DFT results

When cubic ordered Cd$_{0.75}$Zn$_{0.25}$Se [P$\bar{4}$3m, No. 215] (wavelength: 450, thickness: 1000, diameter: 30, bias: 2, gap: HSE06, bands: semilocal) is calculated with AMSET (on r2SCAN's bands), the electron drift mobility in the photodiode is 487.9 cm²/(V s).